Formula, Symmetry, Case, Functional, Result
Zr₃PbO, Cmcm, -, "Eliashberg theory (on r²SCAN's linear response, with PBEsol's spin-orbit correction)", "Sommerfeld coefficient γ (r2SCAN, SOC-corrected where applicable) 19.24 mJ/(mol K²); superconducting transition temperature from anisotropic Eliashberg theory in r2SCAN, including any correction for spin-orbit coupling 12.3 K; λ 1.14; isotropic Eliashberg Tc 11.7 K; r2SCAN pairing gap variation over the Fermi surface, with spin-orbit correction if any 33 %; clean-limit London penetration depth (r2SCAN, with any spin-orbit correction) 100 nm"
CuAl₅, Cmcm, spin-orbit: if heavy, r²SCAN with the coupling to phonons, "Sommerfeld coefficient γ (r2SCAN, SOC-corrected where applicable) 5.53 mJ/(mol K²)"
Nb₄GaGeC₂, P-6m2, -, r²SCAN with the coupling to phonons, "Sommerfeld coefficient γ (r2SCAN, SOC-corrected where applicable) 8.84 mJ/(mol K²)"
NiRu₃Al₄, Pmmm, -, r²SCAN with the coupling to phonons, "Sommerfeld coefficient γ (r2SCAN, SOC-corrected where applicable) 11.89 mJ/(mol K²)"
Sc₂Cu₂Zn₁₅, R-3m, -, r²SCAN with the coupling to phonons, "Sommerfeld coefficient γ (r2SCAN, SOC-corrected where applicable) 23.77 mJ/(mol K²)"
ZrRhIn₅, P4/mmm, -, r²SCAN with the coupling to phonons, "Sommerfeld coefficient γ (r2SCAN, SOC-corrected where applicable) 8.09 mJ/(mol K²)"
Cu₃SiTe₄, I-42m, -, "Eliashberg theory (on r²SCAN's linear response, with PBEsol's spin-orbit correction)", "Sommerfeld coefficient γ (r2SCAN, SOC-corrected where applicable) 12.83 mJ/(mol K²); superconducting transition temperature from anisotropic Eliashberg theory in r2SCAN, including any correction for spin-orbit coupling 0.0 K; λ 0.26; isotropic Eliashberg Tc 0.0 K; λep⟨(ħω)²⟩ in r²SCAN, including any correction for spin–orbit coupling 81 meV²; α²F-weighted log-average phonon energy from r2SCAN, including any correction for SOC 11.0 meV"
Sc₅SbTe₅, C2/m, -, "Eliashberg theory (on r²SCAN's linear response, with PBEsol's spin-orbit correction)", "Sommerfeld coefficient γ (r2SCAN, SOC-corrected where applicable) 13.21 mJ/(mol K²); superconducting transition temperature from anisotropic Eliashberg theory in r2SCAN, including any correction for spin-orbit coupling 0.0 K; λ 0.23; isotropic Eliashberg Tc 0.0 K; λep⟨(ħω)²⟩ in r²SCAN, including any correction for spin–orbit coupling 86 meV²; α²F-weighted log-average phonon energy from r2SCAN, including any correction for SOC 16.1 meV"
Zr₂GeAsTe₂, P-4m2, -, "Eliashberg theory (on r²SCAN's linear response, with PBEsol's spin-orbit correction)", "Sommerfeld coefficient γ (r2SCAN, SOC-corrected where applicable) 4.49 mJ/(mol K²); superconducting transition temperature from anisotropic Eliashberg theory in r2SCAN, including any correction for spin-orbit coupling 0.0 K; λ 0.22; superconducting critical temperature Tc (isotropic Migdal–Eliashberg, r2SCAN, with any spin–orbit coupling correction) 0.0 K; λep⟨(ħω)²⟩ in r²SCAN, including any correction for spin–orbit coupling 97 meV²; α²F-weighted log-average phonon energy from r2SCAN, including any correction for SOC 18.3 meV"
Y₂MgGe₂, P4/mbm, -, r²SCAN with the coupling to phonons, "Sommerfeld coefficient γ (r2SCAN, SOC-corrected where applicable) 3.33 mJ/(mol K²)"
SrPdAu₄, P-6m2, -, "Eliashberg theory (on r²SCAN's linear response, with PBEsol's spin-orbit correction)", "Sommerfeld coefficient γ (r2SCAN, SOC-corrected where applicable) 5.08 mJ/(mol K²); superconducting transition temperature from anisotropic Eliashberg theory in r2SCAN, including any correction for spin-orbit coupling 0.0 K; electron-phonon coupling strength from r²SCAN with any correction for spin-orbit interaction 0.27; superconducting critical temperature Tc (isotropic Migdal–Eliashberg, r2SCAN, with any spin–orbit coupling correction) 0.0 K; λep⟨(ħω)²⟩ 24.1 meV²; α²F-weighted log-average phonon energy from r2SCAN, including any correction for SOC 7.7 meV"
Ba₂Ga, I4/mmm, -, r²SCAN with the coupling to phonons, "Sommerfeld coefficient γ (r2SCAN, SOC-corrected where applicable) 6.50 mJ/(mol K²)"
TbGa3, P63/mmc, -, r²SCAN with the coupling to phonons, "Sommerfeld coefficient γ (r2SCAN, SOC-corrected where applicable) 3.09 mJ/(mol K²)"
CsCl-type CaTl, Pm-3m, -, "Eliashberg theory (on r²SCAN's linear response, with PBEsol's spin-orbit correction)", "Sommerfeld coefficient γ (r2SCAN, SOC-corrected where applicable) 3.25 mJ/(mol K²); superconducting transition temperature from anisotropic Eliashberg theory in r2SCAN, including any correction for spin-orbit coupling 0.7 K; λ 0.53; isotropic Eliashberg Tc 0.7 K; clean-limit London penetration depth (r2SCAN, with any spin-orbit correction) 41 nm; r2SCAN superconducting coherence length in the clean limit, including any spin-orbit correction 1261 nm"
NaPb₃, Pm-3m, -, "Eliashberg theory (on r²SCAN's linear response, with PBEsol's spin-orbit correction)", "Sommerfeld coefficient γ (r2SCAN, SOC-corrected where applicable) 12.61 mJ/(mol K²); superconducting transition temperature from anisotropic Eliashberg theory in r2SCAN, including any correction for spin-orbit coupling 6.6 K; electron-phonon coupling strength from r²SCAN with any correction for spin-orbit interaction 1.47; superconducting critical temperature Tc (isotropic Migdal–Eliashberg, r2SCAN, with any spin–orbit coupling correction) 6.5 K; r2SCAN pairing gap variation over the Fermi surface, with spin-orbit correction if any 16 %; clean-limit London penetration depth (r2SCAN, with any spin-orbit correction) 56 nm"
Sc₂ZnS, R-3m, spin-orbit: if heavy, r²SCAN with the coupling to phonons, "Sommerfeld coefficient γ (r2SCAN, SOC-corrected where applicable) 7.08 mJ/(mol K²)"
NbZn2Ga, P4/mmm, -, r²SCAN with the coupling to phonons, "Sommerfeld coefficient γ (r2SCAN, SOC-corrected where applicable) 2.13 mJ/(mol K²)"
α-ZrSi, Pnma, -, r²SCAN with the coupling to phonons, "Sommerfeld coefficient γ (r2SCAN, SOC-corrected where applicable) 1.18 mJ/(mol K²)"
Nb4AlC3, P63/mmc, -, r²SCAN with the coupling to phonons, "Sommerfeld coefficient γ (r2SCAN, SOC-corrected where applicable) 7.21 mJ/(mol K²)"
Th₅Ge₄Se, Immm, -, "Eliashberg theory (on r²SCAN's linear response, with PBEsol's spin-orbit correction)", "Sommerfeld coefficient γ (r2SCAN, SOC-corrected where applicable) 12.74 mJ/(mol K²); superconducting transition temperature from anisotropic Eliashberg theory in r2SCAN, including any correction for spin-orbit coupling 0.0 K; λ 0.27; isotropic Eliashberg Tc 0.0 K; λep⟨(ħω)²⟩ in r²SCAN, including any correction for spin–orbit coupling 68 meV²; α²F-weighted log-average phonon energy from r2SCAN, including any correction for SOC 13.9 meV"
V₃C₂, R-3m, spin-orbit: if heavy, r²SCAN with the coupling to phonons, "Sommerfeld coefficient γ (r2SCAN, SOC-corrected where applicable) 7.35 mJ/(mol K²)"
V₄C₃, Cmmm, -, r²SCAN with the coupling to phonons, "Sommerfeld coefficient γ (r2SCAN, SOC-corrected where applicable) 15.82 mJ/(mol K²)"
Ti₃C₂As, P6₃/mmc, -, r²SCAN with the coupling to phonons, "Sommerfeld coefficient γ (r2SCAN, SOC-corrected where applicable) 17.56 mJ/(mol K²)"
ScNi2, Fd-3m, -, r²SCAN with the coupling to phonons, "Sommerfeld coefficient γ (r2SCAN, SOC-corrected where applicable) 5.56 mJ/(mol K²)"